Simulation summary

At the HSE06 level, a Mg-on-Al substitution in zinc-blende aluminium phosphide in F-43m, #216 shows a nearest-neighbour distance d$_{NN}$ of Mg (neighbour: P), charge 0 of 2.45 Å and an off-center displacement of Mg (charge state 0) of 0.00 Å.